{"formula": "Ca2Ga2O5", "sg": "Pbcm, No. 57", "xc": "a photodiode's simulation (drift-diffusion, with HSE06's gap and AMSET on r²SCAN's bands)", "PD bandwidth [GHz]": 6.15, "bandwidth-efficiency product [GHz]": 6.15, "saturation current density J_sat [A/cm²]": 745.8, "QE at 248 nm [%]": 100}
{"formula": "SrMgAl4C4", "sg": "P2/m", "case": "wavelength: 405, thickness: 400, diameter: 20, bias: 0.8, gap: HSE06, bands: semilocal, shift: 0.15", "xc": "a photodiode's simulation (drift-diffusion from r²SCAN and HSE06, with an input set by hand)", "remark": "with an input set by hand", "PD bandwidth [GHz]": 12.34, "QE at 405 nm [%]": 74, "bandwidth-efficiency product [GHz]": 9.17, "saturation current density J_sat [A/cm²]": 6251.4}
{"formula": "Br10Hg4Zn", "sg": "R-3m, No. 166", "case": "wavelength: 355, thickness: 2000, diameter: 50, bias: 3, gap: HSE06, bands: semilocal, shift: 0.22", "xc": "a photodiode's simulation (drift-diffusion from r²SCAN+rVV10 and HSE06, with an input set by hand)", "remark": "with an input set by hand", "PD bandwidth [GHz]": 1.22, "QE at 355 nm [%]": 97, "bandwidth-efficiency product [GHz]": 1.19, "saturation current density J_sat [A/cm²]": 190.8}
{"formula": "As8Cd2Cl12Hg13", "sg": "P2_1/c, No. 14", "xc": "a photodiode's simulation (drift-diffusion, with HSE06's gap and AMSET on r²SCAN's bands)", "PD bandwidth [GHz]": 0.61, "bandwidth-efficiency product [GHz]": 0.61, "saturation current density J_sat [A/cm²]": 61.8, "QE at 355 nm [%]": 100}
{"formula": "Bi2F2HfO4", "sg": "I4/mmm, No. 139", "case": "wavelength: 248, thickness: 2000, diameter: 80, bias: 5, gap: HSE06, bands: semilocal", "xc": "a photodiode's simulation (drift-diffusion, with HSE06's gap and AMSET on r²SCAN's bands)", "PD bandwidth [GHz]": 1.93, "QE at 248 nm [%]": 100, "bandwidth-efficiency product [GHz]": 1.93, "saturation current density J_sat [A/cm²]": 780.3}
{"formula": "As2Ga3In3P4", "sg": "I-42d, No. 122", "case": "wavelength: 670, thickness: 2000, diameter: 20, bias: 3, gap: HSE06, bands: semilocal", "xc": "a photodiode's simulation (drift-diffusion, with HSE06's gap and AMSET on r²SCAN's bands)", "PD bandwidth [GHz]": 37.89, "QE at 670 nm [%]": 100, "bandwidth-efficiency product [GHz]": 37.77, "saturation current density J_sat [A/cm²]": 4570.2}
{"formula": "rock-salt BaSe", "sg": "Fm-3m", "case": "wavelength: 355, thickness: 2000, diameter: 80, bias: 5, gap: HSE06, bands: semilocal, shift: 0.61", "xc": "a photodiode's simulation (drift-diffusion from r²SCAN+rVV10 and HSE06, with an input set by hand)", "remark": "with an input set by hand; for evenly absorbed light, since the calculation absorbs none", "PD bandwidth [GHz]": 1.20, "saturation current density J_sat [A/cm²]": 289.8}
{"formula": "Li10Au3Zn4GaAl2As10", "sg": "C2", "xc": "a photodiode's simulation (drift-diffusion, with HSE06's gap and AMSET on r²SCAN's bands)", "PD bandwidth [GHz]": 22.05, "bandwidth-efficiency product [GHz]": 22.05, "saturation current density J_sat [A/cm²]": 2640.8, "QE at 780 nm [%]": 100}
{"formula": "Al2As4GaTl", "sg": "I-4, No. 82", "case": "wavelength: 630, thickness: 600, diameter: 10, bias: 0.5, gap: HSE06, bands: semilocal", "xc": "a photodiode's simulation (drift-diffusion, with HSE06's gap and AMSET on r²SCAN's bands)", "PD bandwidth [GHz]": 57.50, "QE at 630 nm [%]": 93, "bandwidth-efficiency product [GHz]": 53.40, "saturation current density J_sat [A/cm²]": 10306.5}
{"formula": "Mo2O8Zr", "sg": "C2/m, No. 12", "case": "wavelength: 213, thickness: 1000, diameter: 30, bias: 2, gap: HSE06, bands: semilocal", "xc": "a photodiode's simulation (drift-diffusion, with HSE06's gap and AMSET on r²SCAN's bands)", "PD bandwidth [GHz]": 3.23, "QE at 213 nm [%]": 100, "bandwidth-efficiency product [GHz]": 3.23, "saturation current density J_sat [A/cm²]": 587.8}
{"formula": "Al4CdO8Zn", "sg": "F-43m, No. 216", "case": "wavelength: 213, thickness: 1000, diameter: 30, bias: 2, gap: HSE06, bands: semilocal", "xc": "a photodiode's simulation (drift-diffusion, with HSE06's gap and AMSET on r²SCAN's bands)", "PD bandwidth [GHz]": 27.57, "QE at 213 nm [%]": 100, "bandwidth-efficiency product [GHz]": 27.57, "saturation current density J_sat [A/cm²]": 3891.4}
{"formula": "BiI3MgSe", "sg": "P3m1, No. 156", "case": "wavelength: 530, thickness: 500, diameter: 5, bias: 0, gap: HSE06, bands: semilocal", "xc": "a photodiode's simulation (drift-diffusion, with HSE06's gap and AMSET on r²SCAN's bands)", "PD bandwidth [GHz]": 1.22, "QE at 530 nm [%]": 100, "bandwidth-efficiency product [GHz]": 1.22, "saturation current density J_sat [A/cm²]": 108.4}
{"formula": "AlBiSe4Zn", "sg": "P4/nnc, No. 126", "case": "wavelength: 355, thickness: 2000, diameter: 80, bias: 5, gap: HSE06, bands: semilocal", "xc": "a photodiode's simulation (drift-diffusion, with HSE06's gap and AMSET on r²SCAN's bands)", "PD bandwidth [GHz]": 2.09, "QE at 355 nm [%]": 100, "bandwidth-efficiency product [GHz]": 2.09, "saturation current density J_sat [A/cm²]": 343.6}
{"formula": "As4Ge2MgZn", "sg": "P222_1, No. 17", "case": "wavelength: 630, thickness: 500, diameter: 5, bias: 0, gap: HSE06, bands: semilocal", "xc": "a photodiode's simulation (drift-diffusion, with HSE06's gap and AMSET on r²SCAN's bands)", "PD bandwidth [GHz]": 126.93, "QE at 630 nm [%]": 96, "bandwidth-efficiency product [GHz]": 121.89, "saturation current density J_sat [A/cm²]": 21921.9}
{"formula": "monoclinic HfO2", "case": "wavelength: 208, thickness: 1200, diameter: 40, bias: 3, gap: HSE06, bands: semilocal", "xc": "a photodiode's simulation (drift-diffusion, with HSE06's gap and AMSET on r²SCAN's bands)", "PD bandwidth [GHz]": 4.78, "QE at 208 nm [%]": 95, "bandwidth-efficiency product [GHz]": 4.54, "saturation current density J_sat [A/cm²]": 1943.9}
{"formula": "AgBO2", "sg": "Cc", "xc": "a photodiode's simulation (drift-diffusion, with HSE06's gap and AMSET on r²SCAN's bands)", "PD bandwidth [GHz]": 0.57, "bandwidth-efficiency product [GHz]": 0.36, "saturation current density J_sat [A/cm²]": 87.4, "QE at 355 nm [%]": 63}